## FrCsAt2 [P4/mmm], -1.6% biaxial strain in the (001) plane
r2SCAN results
ΔE vs. the undeformed cell: 2.100 meV/atom
direction-averaged in-plane stress σ_ip (positive for tension): -0.397 GPa

## cubic BAs, uniaxially strained by +1.6% along [110], zero transverse strain
GFN1-xTB (tight binding) results
ΔE vs. the undeformed cell: 3.484 meV/atom
σ (uniaxial, tension positive): 5.210 GPa

## orthorhombic BeCdSeTe [Pmm2, orthorhombic], uniaxially strained by +1.5% along [001], zero transverse strain
rMS-RPBEl results
ΔE vs. the undeformed cell: 1.202 meV/atom
σ (uniaxial, tension positive): 1.196 GPa

## B20 RuGe, uniaxially strained by -3% along [001], zero transverse strain
PBEsol results
ΔE vs. the undeformed cell: 12.11 meV/atom
σ (uniaxial, tension positive): -9.734 GPa

## cubic ZnS, ε_[001] = -2%, uniaxial
PBEsol results
ΔE vs. the undeformed cell: 1.556 meV/atom
σ (uniaxial, tension positive): -1.103 GPa

## cubic ScAuGe [F-43m, cubic], ε_[111] = -1.6%, uniaxial
LDA results
ΔE vs. the undeformed cell: 2.633 meV/atom
σ (uniaxial, tension positive): -2.700 GPa

## tetragonal MgCu2SiS4 [I-42m, tetragonal], under biaxial strain of +2.25% in the (001) plane
r2SCAN+D3(BJ) results
ΔE vs. the undeformed cell: 5.531 meV/atom
direction-averaged in-plane stress σ_ip (positive for tension): 2.130 GPa

## tetragonal BeNaAgSiSe4 [I-4, tetragonal], ε_[110] = -1.6%, uniaxial
MACE-MPA-0+D3(BJ) (machine-learned potential) results
ΔE vs. the undeformed cell: -0.567 meV/atom
σ (uniaxial, tension positive): 0.255 GPa

## tetragonal BaPbO3 [I4/mcm, tetragonal], under biaxial strain of +2% in the (100) plane
PBEsol results
ΔE vs. the undeformed cell: 7.095 meV/atom
direction-averaged in-plane stress σ_ip (positive for tension): 3.504 GPa

## cubic diamond (C), uniaxially strained by -1.5% along [110], zero transverse strain
r2SCAN results
ΔE vs. the undeformed cell: 5.120 meV/atom
σ (uniaxial, tension positive): -18.95 GPa

## tetragonal SrLu2S2H4 [I4/mmm, tetragonal], uniaxially strained by +1% along [100], zero transverse strain
r2SCAN+D3(BJ) results
ΔE vs. the undeformed cell: 0.751 meV/atom
σ (uniaxial, tension positive): 1.660 GPa

## zinc blende AlAs [F-43m, cubic], under biaxial strain of +1.5% in the (001) plane
LDA results
ΔE vs. the undeformed cell: 3.384 meV/atom
direction-averaged in-plane stress σ_ip (positive for tension): 1.598 GPa

## monoclinic LaAuSe2 [C2/m, monoclinic], under biaxial strain of -1% in the (001) plane
r2SCAN results
ΔE vs. the undeformed cell: 1.005 meV/atom
direction-averaged in-plane stress σ_ip (positive for tension): -0.534 GPa

## monoclinic Si [C2/m, monoclinic], uniaxially strained by +2% along [100], zero transverse strain
PBEsol results
ΔE vs. the undeformed cell: 3.507 meV/atom
σ (uniaxial, tension positive): 2.749 GPa

## trigonal BeCd2Te3 [P3m1, trigonal], under biaxial strain of -2.4% in the (0001) plane
mBEEF results
ΔE vs. the undeformed cell: 10.01 meV/atom
direction-averaged in-plane stress σ_ip (positive for tension): -2.013 GPa

## tetragonal Ga2AlPAs2 [I-4m2, tetragonal], under biaxial strain of +1.6% in the (001) plane
LDA results
ΔE vs. the undeformed cell: 4.098 meV/atom
direction-averaged in-plane stress σ_ip (positive for tension): 1.896 GPa

## Be2ZnHgS4 [P-42m], +1% biaxial strain in the (001) plane, other dimensions held
r2SCAN results
ΔE vs. the undeformed cell: 1.945 meV/atom
direction-averaged in-plane stress σ_ip (positive for tension): 1.671 GPa

## rhombohedral InAl4PAs4 [R3m, rhombohedral], ε_[0001] = -1.5%, uniaxial
r2SCAN results
ΔE vs. the undeformed cell: 2.226 meV/atom
σ (uniaxial, tension positive): -2.026 GPa

## orthorhombic Si2CN4 [Aea2, orthorhombic], ε_[100] = +2.4%, uniaxial
r2SCAN+rVV10 results
ΔE vs. the undeformed cell: 3.219 meV/atom
σ (uniaxial, tension positive): 3.302 GPa

## monoclinic InGaAs2 [Cm, monoclinic], ε_biax = +1.5% in the (001) plane, all other strains zero
PBEsol results
ΔE vs. the undeformed cell: 4.820 meV/atom
direction-averaged in-plane stress σ_ip (positive for tension): 1.964 GPa

## tetragonal ScAlN2 [I41/amd, tetragonal], ε_biax = +1.5% in the (001) plane, all other strains zero
PET-OMAD-S (machine-learned potential) results
ΔE vs. the undeformed cell: 6.494 meV/atom
direction-averaged in-plane stress σ_ip (positive for tension): 6.811 GPa

## rhombohedral ZnAlAsS [R3m, rhombohedral], ε_biax = -3.6% in the (0001) plane, all other strains zero
MACE-MPA-0 (machine-learned potential) results
ΔE vs. the undeformed cell: 32.48 meV/atom
direction-averaged in-plane stress σ_ip (positive for tension): -7.128 GPa

## Mg3Cd3Se5Te [P3m1], -2.4% uniaxial strain along [0001], other dimensions held
MACE-MPA-0 (machine-learned potential) results
ΔE vs. the undeformed cell: 3.631 meV/atom
σ (uniaxial, tension positive): -1.626 GPa

## ZnHgTe2 [P3m1], -3% biaxial strain in the (11-20) plane
SevenNet-l3i5 (machine-learned potential) results
ΔE vs. the undeformed cell: 10.51 meV/atom
direction-averaged in-plane stress σ_ip (positive for tension): -1.612 GPa

## ScGaAl2N4 [Cmmm], -1.2% uniaxial strain along [100]
r2SCAN results
ΔE vs. the undeformed cell: 1.873 meV/atom
σ (uniaxial, tension positive): -5.170 GPa

## tungstenite (WS2) [P63/mmc, hexagonal], under biaxial strain of +1.5% in the (0001) plane
vdW-DF results
ΔE vs. the undeformed cell: 6.718 meV/atom
direction-averaged in-plane stress σ_ip (positive for tension): 3.595 GPa

## orthorhombic SiO2 [Ibam, orthorhombic], under biaxial strain of -2.4% in the (010) plane
r2SCAN results
ΔE vs. the undeformed cell: 4.656 meV/atom
direction-averaged in-plane stress σ_ip (positive for tension): -2.491 GPa

## orthorhombic Ga2Al2As3Sb [Cmm2, orthorhombic], ε_[010] = +3%, uniaxial
PBEsol results
ΔE vs. the undeformed cell: 6.300 meV/atom
σ (uniaxial, tension positive): 2.737 GPa

## CsHF [C2/m], +1.5% uniaxial strain along [100]
vdW-DF3-opt1 results
ΔE vs. the undeformed cell: 0.565 meV/atom
σ (uniaxial, tension positive): 0.591 GPa

## orthorhombic Hf2TiZr6Ag3 [Cmmm, orthorhombic], under biaxial strain of -1.5% in the (001) plane
SevenNet-l3i5 (machine-learned potential) results
ΔE vs. the undeformed cell: 1.275 meV/atom
direction-averaged in-plane stress σ_ip (positive for tension): -0.665 GPa

## IO2F [Cc], +2% biaxial strain in the (010) plane
rVV10 results
ΔE vs. the undeformed cell: 1.766 meV/atom
direction-averaged in-plane stress σ_ip (positive for tension): 0.851 GPa

## hexagonal GaN, under biaxial strain of -2% in the (10-10) plane
PBEsol results
ΔE vs. the undeformed cell: 12.02 meV/atom
direction-averaged in-plane stress σ_ip (positive for tension): -8.018 GPa